compound  case  method  remark  isotropic hyperfine interaction with the indium-115 nucleus [MHz]  principal hyperfine parameter Aii of ¹¹⁵In (smallest in magnitude) [MHz]  principal ¹¹⁵In hyperfine coupling constant of intermediate magnitude [MHz]  strongest principal hyperfine coupling to the indium-115 nucleus [MHz]
amorphous oxide with a metal composition of In:Ga:Zn = 4:2:3  In atom (neighbours O at 2.17, 2.17, 2.17, 2.21, 2.22 and 2.35 Å; nearest metal Zn at 2.94 Å; 4.78 Å from the defect) at an O vacancy holding one H (charge 0; as H on metal; the missing O was bonded to 1 In, 1 Ga and 2 Zn; nearest metals Zn at 1.8 Å, Ga at 1.9 Å, Zn at 2.1 Å, In at 2.6 Å and Zn at 3.3 Å)  r2SCAN  not checked against measurements; a learned potential made the glass; it may ionize in a larger cell; this method's Ga and In couplings were 30 to 70% too small in two measured radicals; the isotropic part lacks core polarization; this form is never the stable one in HSE06  246  243  244  250
amorphous InGaZnO4 of low density (5.24 g/cm³)  In atom (neighbours O at 2.08, 2.12 and 2.14 Å; nearest metal Zn at 3.08 Å; 2.92 Å from the defect) with the most spin in its sphere at an O vacancy holding one H (charge 0; as H on metal; the missing O was bonded to 2 Ga and 1 Zn; nearest metals Ga at 1.8 Å, Ga at 1.8 Å, In at 3.0 Å, Zn at 3.1 Å and Zn at 4.0 Å)  LAK on r²SCAN geometries  not checked against measurements; a learned potential made the glass; the isotropic part lacks core polarization; this form is never the stable one in HSE06  7396  7288  7292  7609